crystal, space group, system, functional, result
YAl7N8, Cm, -, r2SCAN, shear modulus μ 93 GPa; elastic modulus 240 GPa
Gd2Y2O4TeF2, R-3m, -, r2SCAN, maximum local magnetic moment 6.86 μB; net magnetization 0.00 T; energy change from FM to the most stable non-FM ordering -5 meV per magnetic atom
Be7SiN6(310) slab, C222, -, r2SCAN, VBM depth below vacuum 5.19 eV
Si(SeO3)2, Pa-3, (111) surface, r2SCAN+rVV10, surface energy γ 0.95 J/m2
YScPd4SnGe, P4/mmm, -, r2SCAN, formation energy per atom -0.83 eV/atom
LiHgGaTe3, C2221, -, r2SCAN+rVV10, bulk modulus B 35 GPa
RaCu2SnTe4, P3121, temperature: 300, Boltzmann equation in r2SCAN+rVV10, "mean κ_lat at T = 300 K obtained by solving the phonon Boltzmann equation with r2SCAN force constants 0.77 W/mK; 300 K lattice thermal conductivity (LTC) in the lowest-κ direction from r2SCAN Boltzmann transport calculations 0.75 W/mK; lattice thermal conductivity anisotropy ratio κ_max/κ_min at 300 K (BTE, r2SCAN) 1.09; average relative linewidth ⟨Γ/ω⟩ at 300 K from the r2SCAN phonon Boltzmann equation 3.36 %; off-diagonal share of the lattice thermal conductivity at 300 K from r2SCAN Boltzmann transport 18.06 %"
YZr2B6, P6/mmm, spin-orbit: if heavy, r2SCAN, "r2SCAN resistivity of a square wire of width 8 nm at 300 K, including any spin-orbit correction 22.6 μΩ cm"
Tl2HgCdO4, P4/mmm, -, r2SCAN, shear modulus μ 28 GPa; elastic modulus 78 GPa
TaNb3O6, R-3, "temperature: 300, grain: 50", Boltzmann equation in r2SCAN, "mean κ_lat at T = 300 K obtained by solving the phonon Boltzmann equation with r2SCAN force constants 14.85 W/mK; 300 K lattice thermal conductivity (LTC) in the lowest-κ direction from r2SCAN Boltzmann transport calculations 14.69 W/mK; lattice thermal conductivity anisotropy ratio κ_max/κ_min at 300 K (BTE, r2SCAN) 1.03; average relative linewidth ⟨Γ/ω⟩ at 300 K from the r2SCAN phonon Boltzmann equation 0.75 %; off-diagonal share of the lattice thermal conductivity at 300 K from r2SCAN Boltzmann transport 1.40 %; r²SCAN κl,avg at T = 300 K and grain size d = 50 nm 4.7 W/mK"
Mg2Zr5O12, P1, -, r2SCAN, volume 11.6 A^3/atom
Cu3GeSe4, I-42m, -, r2SCAN, formation energy per atom -0.31 eV/atom